Computed values

1. Co1 Fe1 Mn1 Si1 (No. 216): RPA@PBEsol (remark: doubtful: it includes the strain energy of another functional's geometry) energy of mixing from Mn2CoSi and Fe2CoSi in the F-43m structure -5.515 meV/atom